Calculated properties

ScSbNi2O6 in R3 (-0.5% biaxial strain in the (11-20) plane) was studied in r2SCAN (remark: not the ground state), where its lowest zone-center optical phonon frequency (negative if imaginary) equals 177.7 cm-1.